With rev-vdW-DF2, we obtain for the transition state for N diffusion into the stepped Mo(321) surface (the most weakly bound atom of an adsorbed layer of 10.8 N atoms/nm² (6 per cell), with the others left on the surface, between its most stable site up to 2.15 Å deep and that 2.15 to 4.3 Å deep) (remark: a whole plane shifted sideways, so it may depend on the slab's size) a lower frequency of the two N modes orthogonal to the reaction coordinate in a rigid host of 535 cm-1 and a higher frequency of the two N modes orthogonal to the reaction coordinate in a rigid host of 712 cm-1.
Calculations on subsurface interstitial N under the Al/Ni-terminated NiAl(110) surface (the most weakly bound atom of an adsorbed layer of 5.7 N atoms/nm² (4 per cell), with the others left on the surface, most stable site 2.15 to 4.3 Å deep) with rev-vdW-DF2 yield a lowest of the three vibrational frequencies of N (host atoms fixed) of 430 cm-1, a N local vibrational mode (LVM) frequency, middle of three, host frozen of 543 cm-1 and a highest of the three N normal-mode frequencies in a rigid host of 648 cm-1.
With rev-vdW-DF2, we obtain for the transition state for N penetration into the Ti(0001) surface (1.9 N atoms/nm², between its most stable site on the surface and that up to 2.15 Å deep) (remark: magnetic, but relaxed without spin) a lower frequency of the two N modes orthogonal to the reaction coordinate in a rigid host of 424 cm-1 and a higher frequency of the two N modes orthogonal to the reaction coordinate in a rigid host of 538 cm-1.
Calculations on N at a subsurface interstitial site of the Al/Rh-terminated RhAl(110) surface (the most weakly bound atom of an adsorbed layer of 5.3 N atoms/nm² (4 per cell), with the others left on the surface, most stable site 2.15 to 4.3 Å deep) with rev-vdW-DF2 yield a lowest of the three vibrational frequencies of N (host atoms fixed) of 383 cm-1, a N local vibrational mode (LVM) frequency, middle of three, host frozen of 451 cm-1 and a highest of the three N normal-mode frequencies in a rigid host of 774 cm-1.